[PBEsol] FeB-type TiSi (Pnma): enthalpy of formation = -0.85 eV/atom [measured: formation enthalpy = -159 kJ/mol]
[r2SCAN+SOC] BaRh₃Ge₂ (P6/mmm): enthalpy of formation = -0.71 eV/atom
[PET-OMAD-S (machine-learned potential)] Pb₃ZnSnTe₅ (R3m): enthalpy of formation = -0.30 eV/atom
[r2SCAN+D3(BJ)] Ba2Sc2O5 (C2/m): enthalpy of formation = -3.43 eV/atom
[PBEsol] CsCdHgGaSe4 (C2): enthalpy of formation = -0.60 eV/atom
[LDA] CsCl3 (R-3m): enthalpy of formation = -1.46 eV/atom
[MACE-MPA-0 (machine-learned potential)] Ag2AuCu (P4/mmm): enthalpy of formation = 0.03 eV/atom
[LDA] Zr₂PdZn (P4/mmm): enthalpy of formation = -0.47 eV/atom
[HSE06] ZnBiS2Cl (C2/m): enthalpy of formation = -0.71 eV/atom
[SevenNet-l3i5 (machine-learned potential)] cubic Laves phase TaCo₂: enthalpy of formation = -0.26 eV/atom
[PBEsol] MgPt₃O₈ (R-3m) (remark: doubtful: it includes the strain energy of another functional's geometry): enthalpy of formation = -0.81 eV/atom
[SCAN] Ti₂MoRu (P4/mmm): enthalpy of formation = -0.50 eV/atom
[MACE-MPA-0 (machine-learned potential)] Sc₄Co (I4/m): enthalpy of formation = -0.14 eV/atom
[OFR2] Ti6GeSi (P-6m2) (remark: doubtful: it includes the strain energy of another functional's geometry): enthalpy of formation = -0.44 eV/atom
[AM05] ordered In₀.₈Al₀.₂P₀.₂Sb₀.₈ (R3m): enthalpy of formation = -0.06 eV/atom
[WC] AgCuHgSnTe₄ (I-4): enthalpy of formation = -0.12 eV/atom